Simulation summary

- Pb₃SiS₈ (R-3m), +1.6% biaxial strain parallel to (0001): LDA average volume per atom 23.8 Å³/atom